Simulation summary

Task: estimate the SevenNet-l3i5 (machine-learned potential) result for monoclinic Ti4Nb2C3N3 (space group Pm) (+1.6% biaxial strain in the (001) plane).
Answer: volume 10.6 Å³ per atom